Simulation summary

[DFT (PBEsol)] Sr₂UCu₂S₅ [C2/m, no. 12]: largest spin moment on one atom = 1.739 μB
[DFT (PBEsol)] (110) Cs₂LiFeCl₆ surface [Fm3̄m, no. 225], 7.1 Å thin film (remark: not the ground state): largest spin moment on one atom = 3.819 μB
[LDA+U] SrMnTeO₆ [P312, no. 149]: largest spin moment on one atom = 3.013 μB
[r²SCAN+rVV10] Pb₃TiO₅ [P2₁, no. 4], point defect Al_Pb (site 2 of 3), 1 out of 12 (remark: doubtful: the result may have an error that comes from the set-up or the analysis): largest spin moment on one atom = 0.095 μB
[TASK] UOS [P4/nmm], (100) surface, 9.4 Å film: largest spin moment on one atom = 2.249 μB
[PBEsol+SOC] (101̄1) U₂PN₂ surface [P3̄m1, no. 164], 8.7 Å thin film (remark: doubtful): largest spin moment on one atom = 1.459 μB, largest orbital moment on one atom, in size = 1.777 μB
[hybrid DFT (HSE06)] vanadium ditelluride [P3̄m1, no. 164]: largest spin moment on one atom = 1.864 μB
[HSEsol] cubic perovskite strontium ferrate(IV) [Pm3̄m, no. 221]: largest spin moment on one atom = 3.608 μB [experiment: ordered moment = 2.7 μB (cubic perovskite, for Fe, 77 K, stoichiometric, helical order)]